Calculated properties

| compound | space group | case | method | remark | ionization energy [eV] |
|---|---|---|---|---|---|
| La3BiO3 | C2/m | (10-2) surface, ending in 2 O over O, from the bulk band edges | HSE06 | - | 3.06 |
| AgCoPtO4 | Imma | (001) surface, ending in half a plane of Ag over 2 O, from the bulk band edges | r²SCAN+U | - | 5.58 |
| CaAgSb | Pnma | (100) surface, ending in Ca over Ag, from the bulk band edges | HSE06 | The ionisation energy lies outside the usual range, so it may be wrong | 1.91 |
| In2GeSe4(110) slab | C2/m | Se termination above In, from the bulk band edges | HSE06 | - | 5.28 |
| beta-Al2TiO5 | Cmcm | (011) surface, ending in O over TiO, from the bulk band edges | HSE06 | - | 7.85 |
| Bi3InO6 | R-3 | (21-34) surface, ending in O over O and Bi2O, from the bulk band edges | HSE06 | - | 5.57 |
| Cd2SeS(001) slab | I-42d | half a plane of Cd termination above SeS, from the bulk band edges | HSE06 | - | 6.05 |
| NaLi3BaB6O12(0001) slab | R-3 | Ba termination above 3 O, from the bulk band edges | HSE06 | - | 5.82 |
| YNb3S6(10-11) slab | P63/mcm | Nb termination above S, S, Nb, S and Y, from the bulk band edges | HSE06 | - | 4.00 |
| barium molybdate(010) slab | C2/m | half a plane of O termination above Ba, Mo (out of MoO2), 2 O (out of MoO2), half a plane of O and Ba2Mo2O4, from the bulk band edges | r2SCAN | - | 7.26 |
| SrBiTaO6(10-12) slab | P-31c | 2 O termination above O, from the bulk band edges | HSE06 | - | 8.33 |
| C28H22CuN8O6(101) slab | P-1 | H (out of CuH6O2) termination above H (out of H2O), CH (out of C2H3), CN (out of C2N), N, C2H (out of C3H2), half a plane of C, CH, half a plane of C, N, CH (out of C3H2), C2N, C (out of C2N), CH2 (out of C2H3), C, CO, HO (out of H2O), CuH5O2 (out of CuH6O2) and H2O, from the bulk band edges | HSE06 | - | 5.17 |